Compound  Space group  System  Method  Frequency below which phonons contribute 50% of κL in 100 nm grains [cm^-1]  Frequency below which phonons contribute 90% of κL in 100 nm grains [cm^-1]
Ba3Bi(BO3)3  R-3, #148  temp. 300 K  r²SCAN  41  162
MnGeS3  P21/c, #14  temp. 300 K  r2SCAN+rVV10  45  164
SrMnO(BO3)  Pnma, #62  temp. 600 K  r2SCAN+U  70  560
Cu2(OH)3Cl  Pnma  at 300 K  r²SCAN  62  167